Simulation summary

Formula  Space group  System  Theory  Remark  Result  measured
ruthenium tetroxide (RuO4)  No. 15  -  rev-vdW-DF2  -  lowest optical phonon at the zone centre (negative if imaginary) -37.21 cm⁻¹  -
beta-Y2Si2O7  C2/m  +2% biaxial strain in the (001) plane  DFT (r2SCAN)  -  lowest optical phonon at the zone centre (negative if imaginary) 105.2 cm⁻¹; mean electronic relative permittivity 3.062; long-wavelength refractive index (mean over directions) 1.750  unstrained Y2Si2O7 (phase not stated): refractive index = 1.744 (at 589 nm, greatest principal value)
Pb3S2BrCl  No. 8  -  PET-OMat-S (machine-learned potential)  -  lowest optical phonon at the zone centre (negative if imaginary) 33.38 cm⁻¹  -
BaLaS2F  No. 129  -  revPBE0  -  lowest optical phonon at the zone centre (negative if imaginary) 18.61 cm⁻¹  -
AgInCl4  No. 82  -  hybrid DFT (HSE06)  doubtful: it relaxed to a cell whose proportions differ from the given one's by over 8%  lowest optical phonon at the zone centre (negative if imaginary) 28.05 cm⁻¹  -
CdZn3S2Se2  Amm2  -  PET-OMAD-S (machine-learned potential)  -  lowest optical phonon at the zone centre (negative if imaginary) 41.15 cm⁻¹; mean lattice thermal conductivity at 300 K 7.661 W/(m K); mean lattice thermal conductivity at 300 K with a single isotope of each element 7.939 W/(m K)  -
Zr2SiAsTe2  No. 115  +0.75% biaxial strain in the (001) plane  rVV10  -  lowest optical phonon at the zone centre (negative if imaginary) 63.32 cm⁻¹  -
Zn5S4Te  I-4m2  -  r2SCAN+D3(BJ)  -  lowest optical phonon at the zone centre (negative if imaginary) 51.35 cm⁻¹; mean electronic relative permittivity 5.976; long-wavelength refractive index (mean over directions) 2.445  -
TiTaInC  No. 187  -  DFT (PBEsol)  -  lowest optical phonon at the zone centre (negative if imaginary) 62.79 cm⁻¹; resistivity from phonons at 300 K (in the basal plane) 20.84 μΩ cm; resistivity from phonons at 300 K (along c) 41.49 μΩ cm; electron-phonon coupling constant λ 0.236; electrons' mean free path at 300 K 11.13 nm  -
orthorhombic zirconium molybdate  -  -0.8% biaxial strain in the (001) plane  DFT (PBEsol)  -  lowest optical phonon at the zone centre (negative if imaginary) 18.98 cm⁻¹; mean electronic relative permittivity 3.777; long-wavelength refractive index (mean over directions) 1.944  -
GaScIn2N4  No. 8  +2% biaxial strain in the (100) plane, other dimensions held  DFT (r2SCAN)  -  lowest optical phonon at the zone centre (negative if imaginary) -28.10 cm⁻¹  -
1T-platinum disulfide  -  -3% biaxial strain in the (10-10) plane  DFT (LDA)  -  lowest optical phonon at the zone centre (negative if imaginary) 290.3 cm⁻¹  -
1T-silicon ditelluride  -  -  DFT (LDA)  -  lowest optical phonon at the zone centre (negative if imaginary) 84.54 cm⁻¹  -
Ti2Ag  I4/mmm  +2% uniaxial strain along [100]  GAM  -  lowest optical phonon at the zone centre (negative if imaginary) 137.1 cm⁻¹  -
niobium monosulfide (NbS)  No. 221  -  SevenNet-0 (machine-learned potential)  -  lowest optical phonon at the zone centre (negative if imaginary) -118.0 cm⁻¹  -
ZrVWSi6  Fmm2  -  DFT (PBEsol)  -  lowest optical phonon at the zone centre (negative if imaginary) 123.6 cm⁻¹; electron-phonon coupling constant λ 0.302; electrons' mean free path at 300 K 8.931 nm  -